Calculated properties

DD-PBE0 on HSE06 geometries predicts that Cr on Ge's site in rutile GeO2 in P42/mnm (charge +1, spin 1/2, about D2h symmetry, nucleus: O with 3 Ge at 1.88 to 1.90 Å, 3.44 Å from the atom with the most spin, mean of 4 alike) has an isotropic ¹⁷O hyperfine coupling a of -2.47 MHz, an axial ¹⁷O hyperfine coupling b (A∥ = a + 2b) of -0.71 MHz, a quadrupole coupling eQVzz/h of ¹⁷O of 8.06 MHz and a net spin on the atom (in its Voronoi cell) of 0.001 electrons.
DD-PBE0 on HSE06 geometries predicts that the Hf-Ti pair (Hf_Zr–Ti_Zr) in baddeleyite (ZrO2) (charge -1, spin 1/2, about C1 symmetry, nucleus: O with 2 Zr at 2.04 to 2.06 Å and 1 Ti at 2.06 Å, 2.06 Å from the atom with the most spin) has an isotropic ¹⁷O hyperfine coupling a of 2.68 MHz, an axial ¹⁷O hyperfine coupling b (A∥ = a + 2b) of -1.09 MHz, a quadrupole coupling eQVzz/h of ¹⁷O of -0.54 MHz and a net spin on the atom (in its Voronoi cell) of 0.000 electrons.
DD-PBE0 on HSE06 geometries gives the Ca-Fe pair (Ca_Ga–Fe_Ga) in beta-Ga2O3 in C2/m (charge +1, spin 3/2, on the Ga site with 6 O at a mean 2.00 Å and the Ga site with 6 O at a mean 2.00 Å, about C1 symmetry, nucleus: O with 1 Fe at 1.83 Å and 2 Ga at 1.90 to 2.02 Å, 1.83 Å from the atom with the most spin) (remark: the ground state is unsure) an isotropic ¹⁷O hyperfine coupling a of -6.86 MHz, an axial ¹⁷O hyperfine coupling b (A∥ = a + 2b) of 6.94 MHz, a quadrupole coupling eQVzz/h of ¹⁷O of -6.64 MHz and a net spin on the atom (in its Voronoi cell) of 0.022 electrons.
r2SCAN on HSE06 geometries gives the Ga-Mg pair (Ga_Al–Mg_Al) in alpha-Al2O3 in R-3c (charge 0, spin 1/2, about C1 symmetry, nucleus: O with 3 Al at 1.87 to 2.01 Å and 1 Ga at 1.89 Å, 2.85 Å from the atom with the most spin) (remark: in a test radical the isotropic part was over 25% off the all-electron value) an isotropic ¹⁷O hyperfine coupling a of -1.26 MHz and an axial ¹⁷O hyperfine coupling b (A∥ = a + 2b) of -4.95 MHz.
PBEsol on HSE06 geometries predicts that the C-K pair (C_O–K_i) in alpha-quartz SiO2 in P3_221 (charge +1, spin 1, about C1 symmetry, nucleus: O with 2 Si at 1.62 to 1.63 Å and 1 K at 3.21 Å, 2.74 Å from the atom with the most spin) has an isotropic ¹⁷O hyperfine coupling a of -12.8 MHz, an axial ¹⁷O hyperfine coupling b (A∥ = a + 2b) of -1.87 MHz, a quadrupole coupling eQVzz/h of ¹⁷O of -4.94 MHz and a net spin on the atom (in its Voronoi cell) of 0.034 electrons.
HSE06 predicts that Nb on Hf's site next to Zr on Hf's site in monoclinic HfO2 in P21/c (charge -1, spin 1, about C1 symmetry, nucleus: O with 3 Hf at 2.12 to 2.23 Å and 1 Nb at 2.22 Å, 2.22 Å from the atom with the most spin) has an isotropic ¹⁷O hyperfine coupling a of 0.50 MHz, an axial ¹⁷O hyperfine coupling b (A∥ = a + 2b) of -2.15 MHz, a quadrupole coupling eQVzz/h of ¹⁷O of -0.78 MHz, a field-gradient asymmetry η of 0.75, a net spin on the atom (in its Voronoi cell) of 0.058 electrons and a net p spin on the atom (in its PAW sphere) of 0.010 electrons.
HSE06 gives the La-Y pair (La_Zr–Y_Zr) in ordered Hf0.5Zr0.5O2 in Pc (polar orthorhombic phase, Hf and Zr in alternate (001) planes, charge -1, spin 1/2, about C1 symmetry, nucleus: O with 1 O at 2.12 Å, 2 Hf at 2.18 to 2.26 Å, 1 Zr at 2.21 Å and 1 Y at 2.38 Å, 2.12 Å from the atom with the most spin) (remark: this charge is never the stable one) an isotropic ¹⁷O hyperfine coupling a of -72.3 MHz, an axial ¹⁷O hyperfine coupling b (A∥ = a + 2b) of -61.3 MHz, a quadrupole coupling eQVzz/h of ¹⁷O of -6.21 MHz, a field-gradient asymmetry η of 0.31, a net spin on the atom (in its Voronoi cell) of 0.375 electrons and a net s spin on the atom (in its PAW sphere) of 0.011 electrons.
PBEsol on HSE06 geometries predicts that the B-Ti pair (B_Mg–Ti_Mg) in MgO (charge -1, spin 1, about Cs symmetry, nucleus: O with 1 B at 1.35 Å, 4 Mg at 2.02 to 2.26 Å and 1 Ti at 2.28 Å, 2.28 Å from the atom with the most spin) has an isotropic ¹⁷O hyperfine coupling a of -16.3 MHz, an axial ¹⁷O hyperfine coupling b (A∥ = a + 2b) of 2.44 MHz, a quadrupole coupling eQVzz/h of ¹⁷O of 0.69 MHz and a net spin on the atom (in its Voronoi cell) of 0.075 electrons.
r2SCAN on HSE06 geometries gives Ge on Y's site next to a vacancy of O in cubic Y2O3 in Ia-3 (charge -2, spin 1/2, on the Y site with 6 O at a mean 2.28 Å, about C1 symmetry, nucleus: O with 1 Ge at 1.93 Å and 3 Y at 2.23 to 2.34 Å, 1.93 Å from the atom with the most spin) (remark: in a test radical the isotropic part was over 25% off the all-electron value) an isotropic ¹⁷O hyperfine coupling a of -14.1 MHz and an axial ¹⁷O hyperfine coupling b (A∥ = a + 2b) of -7.95 MHz.
r2SCAN on HSE06 geometries gives a substitutional Sn impurity at the Hf site (Sn_Hf) in hafnon (HfSiO4) (charge +1, spin 1/2, about C1 symmetry, nucleus: O with 1 Si at 1.66 Å and 2 Hf at 2.20 to 2.27 Å, 2.35 Å from the atom with the most spin) (remark: in a test radical the isotropic part was over 25% off the all-electron value) an isotropic ¹⁷O hyperfine coupling a of -56.4 MHz and an axial ¹⁷O hyperfine coupling b (A∥ = a + 2b) of -50.9 MHz.
DD-PBE0 on HSE06 geometries predicts that a substitutional Co impurity at the Ti site (Co_Ti) in anatase TiO2 in I4_1/amd (charge -1, spin 2, about Cs symmetry, nucleus: O with 1 Co at 1.88 Å and 2 Ti at 1.92 to 1.97 Å, 1.88 Å from the atom with the most spin) has an isotropic ¹⁷O hyperfine coupling a of -19.3 MHz, an axial ¹⁷O hyperfine coupling b (A∥ = a + 2b) of -3.19 MHz, a quadrupole coupling eQVzz/h of ¹⁷O of -2.23 MHz and a net spin on the atom (in its Voronoi cell) of 0.186 electrons.
r2SCAN on HSE06 geometries predicts that a substitutional Os impurity at the Ti site (Os_Ti) in tetragonal SrTiO3 in I4/mcm (charge +2, spin 1, about C1 symmetry, nucleus: O with 1 Os at 1.96 Å, 1 Ti at 1.98 Å and 2 Sr at 2.74 to 2.75 Å, 1.96 Å from the atom with the most spin) (remark: some of the distortion may be the host's own; in a test radical the isotropic part was over 25% off the all-electron value) has an isotropic ¹⁷O hyperfine coupling a of -5.23 MHz and an axial ¹⁷O hyperfine coupling b (A∥ = a + 2b) of 3.95 MHz.
DD-PBE0 on HSE06 geometries gives a substitutional Au impurity at the Sn site (Au_Sn) in rutile SnO2 (charge 0, spin 1/2, about C2h symmetry, nucleus: O with 1 Au at 2.02 Å and 2 Sn at 2.09 Å, 2.02 Å from the atom with the most spin, mean of 2 alike) an isotropic ¹⁷O hyperfine coupling a of -16.8 MHz, an axial ¹⁷O hyperfine coupling b (A∥ = a + 2b) of -4.01 MHz, a quadrupole coupling eQVzz/h of ¹⁷O of 9.26 MHz and a net spin on the atom (in its Voronoi cell) of 0.020 electrons.
DD-PBE0 on HSE06 geometries predicts that a substitutional Ti impurity at the La site (Ti_La) in hexagonal La2O3 (charge +2, spin 1/2, about Cs symmetry, nucleus: O with 1 Ti at 1.83 Å and 3 La at 2.57 to 2.79 Å, 2.97 Å from the atom with the most spin, mean of 2 alike) has an isotropic ¹⁷O hyperfine coupling a of -5.04 MHz, an axial ¹⁷O hyperfine coupling b (A∥ = a + 2b) of -5.59 MHz, a quadrupole coupling eQVzz/h of ¹⁷O of -0.98 MHz and a net spin on the atom (in its Voronoi cell) of 0.031 electrons.